Simulation summary

Formula & Space group & Case & Functional & Remark & Result & experiment \\
\hline
Cs2 F5 Mo1 O1 & I4mm & -3.6% biaxial strain in the (001) plane & PET-OMat-S+D3(BJ) (machine-learned potential) & - & volume 21.1 Å³ per atom & - \\
LaY2AlN & P4/mmm & - & PET-OMAD-S (machine-learned potential) & - & volume 22.8 Å³ per atom & - \\
ZnSiN2 (zinc silicon nitride) & R3m & at 20 GPa & r2SCAN+D3(BJ) & - & change in volume -8.074 % & - \\
epsilon-iron & - & +1.5% shear strain between [0001] and [1-100] & MEAM (force field) & without LO-TO splitting & highest zone-center phonon 258 cm⁻¹ & - \\
K2ZrO3 (potassium zirconate) & Cmmm & - & HSE12 & - & computed band gap 4.29 eV & - \\
Rb1 Rh1 Se2 & R-3m & - & PBEsol & - & hole mass (harmonic mean over directions) 1.020 m_e; shear modulus (Hill average) 31.07 GPa; Young's modulus (Hill average) 79.19 GPa; elastic constant C11 124.8 GPa; elastic constant C12 38.34 GPa & - \\
Rh3 Ta1 Ti2 & P4/mmm & - & HSE06 & - & computed band gap 0.00 eV & - \\
Zr2InMg & P4/mmm & - & PET-OMAD-S (machine-learned potential) & - & bulk modulus 72 GPa & - \\
Co1 Fe3 Ge2 Ni2 & Fmmm & - & PBEsol & without LO-TO splitting & highest zone-center phonon 310 cm⁻¹ & - \\
Ir1 Rh2 S6 Te3 & C2/m & - & HSE06 & doubtful: the cell and its end members may not have kept one structure & energy of mixing from RhTeS2 and IrTeS2 in the R-3m structure 0.210 meV/atom & - \\
In1 Pd2 & R3m & - & HSE06 & - & lowest optical phonon at the zone centre (negative if imaginary) 91.60 cm⁻¹ & - \\
AgCu2Ga & P4/mmm & - & r2SCAN & - & volume 13.8 Å³ per atom & - \\
Br2 K1 & C2/m & - & PBEsol & - & shortest distance from K to its first shell of neighbours 3.215 Å; longest distance from K to its first shell of neighbours 3.382 Å & - \\
ZrS3 (zirconium trisulfide) & P2_1/m & - & r2SCAN+D3(BJ) & - & volume 20.8 Å³ per atom & - \\
D022 VNi3 & I4/mmm & +1.6% uniaxial strain along [001] & PBEsol & without LO-TO splitting & highest zone-center phonon 282 cm⁻¹ & - \\
Bi1 Cu1 K3 Mg1 O6 & C2 & - & PET-OMat-S (machine-learned potential) & without LO-TO splitting & highest zone-center phonon 519 cm⁻¹ & - \\
Zn3ScS4 & Cmmm & - & vdW-DF-C09 & - & volume 16.6 Å³ per atom & - \\
As2 Pb1 S4 & R-3m & - & rVV10 & - & lowest optical phonon at the zone centre (negative if imaginary) -52.22 cm⁻¹ & - \\
Cd4 Te5 Zn1 & Imm2 & - & Stillinger-Weber (force field) & - & lowest optical phonon at the zone centre (negative if imaginary) 44.27 cm⁻¹ & - \\
A15 tungsten & - & +0.5% uniaxial strain along [110] & r2SCAN & - & density 18.89 g/cm³; mean distance to the nearest neighbour 2.601 Å; shortest distance from W to its first shell of neighbours 2.525 Å; longest distance from W to its first shell of neighbours 3.104 Å; mean transverse strain -0.161 % & unstrained W (β (A15), Pm-3n): density 19 g/cm³ \\
Ti1 Zn2 Zr1 & P4/mmm & - & r2SCAN+SOC & - & volume 16.7 Å³ per atom & - \\
Cd1 Cu2 Pb1 S2 Se2 & C2 & - & HISS+SOC & doubtful & computed smallest direct gap 0.648 eV & - \\
LaNiZnGe & R3m & - & PBEsol & - & lowest optical phonon at the zone centre (negative if imaginary) 93.86 cm⁻¹; resistivity from phonons at 300 K (in the basal plane) 40.75 μΩ cm; resistivity from phonons at 300 K (along c) 90.29 μΩ cm; electron-phonon coupling constant λ 0.772; electrons' mean free path at 300 K 3.590 nm & - \\
B3 magnesium selenide & - & -2.25% biaxial strain in the (110) plane, other dimensions held & PBE0 & - & computed smallest direct gap 4.443 eV & unstrained MgSe (zinc blende, F-43m): band gap 4.05 eV (300 K) \\
ScLiGa2 & R-3m & on the lattice of ScCuGa2 & r2SCAN & - & resistivity times mean free path, ρλ (in the basal plane) 16.53 10⁻¹⁶ Ω m²; resistivity times mean free path, ρλ (along c) 15.02 10⁻¹⁶ Ω m² & - \\
PbZn3SSe3 & Pmm2 & - & r2SCAN & - & density 5.535 g/cm³; mean distance to the nearest neighbour 2.491 Å; lattice constant a 4.036 Å; lattice constant b 8.883 Å; lattice constant c 5.626 Å; mean distance from the Zn site to its 4 nearest neighbours 2.453 Å & - \\
Ag4In & C2/m & - & TM & doubtful: it includes the strain energy of another functional's geometry & formation energy -0.06 eV per atom & - \\
As1 Ge1 Mg1 P1 & R3m & - & r2SCAN & - & computed band gap 0.00 eV & - \\
B4 Ca2 Ni2 Rh3 & Fmmm & - & PBEsol & - & formation energy -0.50 eV per atom & - \\
spinel cadmium gallate & Fd-3m & - & PBEsol & - & lowest optical phonon at the zone centre (negative if imaginary) 129.1 cm⁻¹ & - \\
Cd2 Pb2 S3 Te1 & Cm & - & r2SCAN & doubtful: this method may have relaxed the cell to another structure than the given one; without LO-TO splitting & highest zone-center phonon 232 cm⁻¹ & - \\
Al3 As1 In2 Sb4 & R3m & - & HSE06 & - & computed band gap 0.42 eV & - \\